Computed values

orthorhombic La5Co2Sn intermetallic in Fmmm, Ru(Co) defect, site fraction 1/8 | GGA-PBEsol | ΔE_sub -0.45 eV
trigonal hafnium titanium telluride (Hf2TiTe6) in P-3m1, I(Te) defect (site 1 of 3), site fraction 1/24 | r2SCAN+D3(BJ) | ΔE_sub -0.22 eV
orthorhombic CdSnSCl2 in Cmcm, O(Cl) defect, site fraction 1/12 | rVV10 | ΔE_sub 1.01 eV
triclinic palladium nickel germanide (PdNi2Ge2) in P1, In(Pd) defect (12-fold site), site fraction 1/6 | DFT-LDA (remark: doubtful: it includes the strain energy of another functional's geometry) | ΔE_sub 1.66 eV
trigonal cesium lead indium chloride (CsPbInCl6) in P312, Au(Pb) defect, site fraction 1/6 | SevenNet-l3i5 (machine-learned potential) | ΔE_sub 3.16 eV
rhombohedral tantalum cobalt nickel silicide (TaCoNiSi3) in R3m, Mn(Co) defect, site fraction 1/4 | r2SCAN+rVV10 | ΔE_sub 0.97 eV
triclinic radium iodide (RaI4) in P-1, S(I) defect (site 2 of 4), site fraction 1/24 | r2SCAN+D3(BJ)-ATM (remark: doubtful: it includes the strain energy of another functional's geometry) | ΔE_sub 1.70 eV
hexagonal lanthanum titanium antimonide (La3TiSb5) in P63/mcm, Hf(Ti) defect, site fraction 1/4 | SG4 (remark: doubtful: it includes the strain energy of another functional's geometry) | ΔE_sub -0.18 eV
monoclinic ordered Hg0.5Zn0.5S0.75Se0.25 in Cm, Bi(Se) defect, site fraction 1/4 | BLYP (remark: doubtful: it includes the strain energy of another functional's geometry) | ΔE_sub 2.43 eV
orthorhombic Ag3PS4 in Pmn21, Mg(P) defect, site fraction 1/4 | DFT-LDA (remark: doubtful: it includes the strain energy of another functional's geometry) | ΔE_sub 0.77 eV
tetragonal SrCa2Cu2 intermetallic in P4/mbm, Hf(Sr) defect, site fraction 1/6 | rev-vdW-DF2 (remark: doubtful: it includes the strain energy of another functional's geometry) | ΔE_sub 0.82 eV
tetragonal scandium indium aluminum carbide (Sc2InAlC) in P4/mmm, Cd(In) defect, site fraction 1/6 | r2SCAN+SOC (remark: doubtful: it includes the strain energy of another functional's geometry) | ΔE_sub 0.61 eV
trigonal indium aluminum phosphide (InAl2P3) in P3m1, Ge(Al) defect (site 4 of 4), site fraction 1/16 | MACE-MPA-0 (machine-learned potential) | ΔE_sub 1.65 eV
Cr3Si-type V3Pt, Bi(V) defect, site fraction 1/24 | MACE-MPA-0 (machine-learned potential) | ΔE_sub 2.27 eV
B2 PdCu in Pm-3m, Ta(Cu) defect, site fraction 1/16 | MACE-MPA-0 (machine-learned potential) | ΔE_sub -1.68 eV
monoclinic K2Mg3SiP4 in C2, Cu(Mg) defect (site 1 of 3), site fraction 1/9 | HSE | ΔE_sub 1.93 eV
Ta2GaC MAX phase, Cr(Ta) defect, site fraction 1/16 | HSE | ΔE_sub 2.52 eV
monoclinic H2FePO5 in C2/c, Mn(Fe) defect, site fraction 1/4 | optPBE-vdW (remark: not the ground state) | ΔE_sub -1.47 eV
tetragonal RuCoCu2Al4 intermetallic in P4mm, Cd(Al) defect (next to 6 Al, 4 Co and 4 Cu), site fraction 1/16 | r²SCAN | ΔE_sub 1.71 eV
HfIrPtNi in Pmmm, Ga substituting for Pt, 1 in 8 | r²SCAN | ΔE_sub 0.52 eV
BaSrZnAl in R3m, K substituting for Sr, 1 in 7 | r2SCAN+SOC | ΔE_sub 0.82 eV
tetragonal ordered MgSn0.5Si0.5N2 in I-42m, Al(Si) defect, site fraction 1/5 | PET-OMAD-S (machine-learned potential) | ΔE_sub 1.28 eV
2H-AgNiO2 in P63/mmc, Co substituting for Ag, 1 in 8 | r²SCAN (remark: doubtful: the run may have ended in a false, metastable or unconverged electronic or spin state) | ΔE_sub 0.12 eV
α-Mg, Ag(Mg) defect, site fraction 1/36 | GGA-PBEsol (remark: doubtful) | ΔE_sub -0.25 eV